First-principles data

Crystal  Symmetry  Case  Method  Remark  Result
4H-silicon carbide  P63mc, no. 186  titanium in an interstitial position (Ti_{i}), 4H polytype, charge +4, atom: C with 4 Si at 1.94 to 2.11 Å and 1 Ti at 1.97 Å, 2.0 Å from the defect  HSE06 ΔSCF on r2SCAN geometries  such values missed their lab check  ΔEB(C 1s) relative to the same site in the perfect lattice 2.83 eV; C 1s core-level binding energy shift relative to the average over C sites in the perfect crystal 2.80 eV
a-Si3N4 with 4.3 F/nm² and 4.3 NH/nm²  -  C atom (bonded to 3 H and N; one of 8 alike) of intact adsorbed Hf(NMe2)4, coverage = 0.86/nm2  PBEsol ΔSCF on r2SCAN+rVV10 geometries  not checked against measurements; one small patch, and a learned potential made the glass; the surface is metastable, as it has a lower form  core-level shift of C 1s, referenced to C bonded to 3 H and N in isolated Hf(NMe2)4, mean of 8 such atoms -0.11 eV
clean (-111)-oriented monoclinic HfO2 surface  -  C atom (in C4H13N2Si; bonded to 3 H and N; one of 4 alike) of the adsorbed product of the step SiH(NMe2)3 → SiH(NMe2)2* + NMe2*, coverage = 0.76/nm2  r2SCAN ΔSCF on r2SCAN+rVV10 geometries  not checked against measurements; the product may have lower forms  C 1s core-level shift (CLS) referenced to C with 3 H and one N as bonded neighbors in the free tris(dimethylamino)silane (3DMAS) molecule 0.38 eV; C 1s core-level shift in the initial-state approximation, referenced to C bonded to 3 H and N in gaseous HSi(NMe2)3 1.60 eV; ΔEFS, final-state part of the C 1s CLS referenced to C bound to 3 H and N in gaseous HSi(NMe2)3 -1.22 eV
fluorinated wurtzite ZnO(10-10), with 11.9 F per nm²  -  C atom (bonded to 3 H and C; one of 2 alike) of intact adsorbed iPrOH, coverage 0.75 per nm²  r2SCAN ΔSCF on r2SCAN+rVV10 geometries  not checked against measurements; the surface is metastable, as it has a lower form; a bond of the surface opens  C 1s chemical shift with respect to C bonded to 3 H and C in isopropyl alcohol vapor, averaged over 2 atoms 0.43 eV; initial-state part of the C 1s shift (relative to C bonded to 3 H and C in gaseous iPrOH, a mean over 2 such atoms) 1.45 eV; final-state (screening) part of the C 1s shift (relative to C bonded to 3 H and C in gaseous iPrOH, a mean over 2 such atoms) -1.02 eV